Computed values

Within r²SCAN, Sc8Ir2Cu3AuIn2 (Pm) is found to have an average DOS within approximately ±0.4 eV of the Fermi level of 0.580 states/eV per atom and a formation energy referenced to the R-3m phases of Sc<sub>4</sub>IrCu<sub>2</sub>In and Sc<sub>4</sub>IrAu<sub>2</sub>In of 0.728 meV atom⁻¹.
Within MACE-MPA-0 (machine-learned potential), Bi at the Sn position in trigonal AuSnAs (P3m1) (1 in every 9 substituted) is found to have an energy of substitution of 0.1 eV.
The (001) surface plane of orthorhombic TaW<sub>5</sub>Mo<sub>6</sub> (Immm) (6.7 Å slab) was studied in HSE06, where its theoretical bandgap energy equals 0.0 eV.
Si at the As position in rhombohedral BaCu<sub>4</sub>As<sub>2</sub> (R-3m) (1 in every 8 substituted) was studied in r²SCAN, where its lattice parameter along the a axis equals 4.174 Å, its c equals 24.82 Å, its ⟨d<sub>NN</sub>⟩ (dopant site, 7-fold coordination) equals 2.477 Å and its ΔV<sub>atom</sub>/V<sub>atom</sub> equals -0.233 %.
monoclinic RbTl<sub>2</sub>ClBr<sub>2</sub> (Cm) was studied in PET-OMat-S (machine-learned potential), where its G<sub>VRH</sub> equals 6.82 GPa, its modulus of elasticity (Hill average) equals 17.76 GPa, its highest Γ-point phonon frequency of the simulation cell equals 128.2 cm^-1, its formation energy referenced to the P-3m1 phases of Tl<sub>3</sub>ClBr<sub>2</sub> and Rb<sub>3</sub>ClBr<sub>2</sub> equals -0.631 meV atom⁻¹, its Poisson's ratio from the Hill-averaged bulk and shear moduli equals 0.302 and its longitudinal acoustic velocity (polycrystalline average) equals 2.207 km s⁻¹.
A 2D sheet of monoclinic Ta<sub>2</sub>W<sub>2</sub>MoS<sub>10</sub> (Cm) (1-layer slab) was studied in HISS, where its electron affinity χ equals 5.7 eV.
The (11-20) surface plane of rhombohedral Sr<sub>2</sub>YSbO<sub>6</sub> (R-3) (11.7 Å slab) was studied in HSE06, where its theoretical bandgap energy equals 4.1 eV.
The neutral Pd vacancy (4-fold site) in triclinic Pd<sub>5</sub>S<sub>2</sub> (P-1) (S-rich limit, 28-atom supercell) was studied in r²SCAN+SOC (remark: doubtful: it includes the strain energy of another functional's geometry), where its formation enthalpy equals 0.0 eV.
Cl at the C position in rhombohedral Ni<sub>3</sub>C (12.5% Cl doping) was studied in PBEsol+U, where its average DOS within approximately ±0.4 eV of the Fermi level equals 0.402 states/eV per atom.
monoclinic La<sub>4</sub>SbTe<sub>2</sub>S (P2/m) was studied in SOGGA, where its average DOS within approximately ±0.4 eV of the Fermi level equals 0.538 states/eV per atom.
Within r²SCAN, a sheet of AgBrCl (Cm) (1 layer) (remark: doubtful) is found to have a work function Φ of 6.5 eV.
Within PET-MAD-S 1.6 (machine-learned potential), Sc substituting for Nb in Nb2Mo2C3 (C2/m) (1 in 8) is found to have an energy of substitution of -0.7 eV.
Within PBEsol, cubic Rb<sub>3</sub>SF (Pm-3m) is found to have a G<sub>VRH</sub> of 12.73 GPa, a modulus of elasticity (Hill average) of 32.32 GPa, an elastic modulus C<sub>11</sub> of 54.37 GPa, an elastic modulus C<sub>12</sub> of 7.91 GPa, an elastic modulus C<sub>44</sub> of 8.31 GPa and a Poisson's ratio from the Hill-averaged bulk and shear moduli of 0.270.
Co at the Nb position in WC-type NbN (1 in every 18 substituted) was studied in PBEsol, where its energy of substitution equals 3.5 eV.
Within r²SCAN, W at the Sb position in tetragonal Li<sub>3</sub>SbS<sub>4</sub> (I-42m) (1 in every 8 substituted) is found to have a theoretical largest gap near E<sub>F</sub> of 2.117 eV and a theoretical ε(lowest unoccupied) − ε(highest occupied) of 0.399 eV.
Within LDA, rhombohedral Sn<sub>2</sub>Se<sub>3</sub> (R-3m) is found to have an average DOS within approximately ±0.4 eV of the Fermi level of 0.444 states/eV per atom.
The (110) surface plane of tetragonal RhPd<sub>5</sub> (P4/mmm) (3.9 Å slab) was studied in r²SCAN, where its average nearest-neighbor distance equals 2.649 Å, its film thickness t from the outermost nuclear positions equals 1.949 Å and its shortest interatomic contact equals 2.506 Å.
Rh at the Co position in CsCl-type CoAl (1 in every 16 substituted) was studied in HSE06 (remark: doubtful: it includes the strain energy of another functional's geometry), where its energy of substitution equals -1.6 eV.
Neutral S on the Pt site in monoclinic ZrPtSSe<sub>3</sub> (Pm) (24-atom simulation cell, with respect to the elemental phases) was studied in rVV10, where its formation enthalpy equals 2.0 eV.
The neutral O vacancy (site 3 of 8) in monoclinic Cd<sub>3</sub>ZnSn<sub>2</sub>O<sub>8</sub> (Pm) (28-atom simulation cell, with respect to the elemental phases) was studied in MACE-MPA-0 (machine-learned potential), where its formation enthalpy equals 3.7 eV.
Within HSE06, the (10-10) surface plane of Hf<sub>2</sub>AlC MAX phase (5.6 Å slab) is found to have a work function Φ of 4.3 eV.
Within PBEsol, monoclinic BaCaRu<sub>3</sub>O<sub>10</sub> (Cm) (remark: doubtful) is found to have a formation enthalpy of -1.6 eV/atom.
A neutral Pd-on-Mo antisite in MoPd5 (Cmmm) (36-atom cell) was studied in HSE06, where its average DOS within approximately ±0.4 eV of the Fermi level equals 0.606 states/eV per atom.
The (100) surface plane of tetragonal Zn<sub>7</sub>Al (I4/mmm) (3.9 Å slab) was studied in r²SCAN, where its average nearest-neighbor distance equals 2.675 Å, its film thickness t from the outermost nuclear positions equals 2.206 Å and its shortest interatomic contact equals 2.661 Å.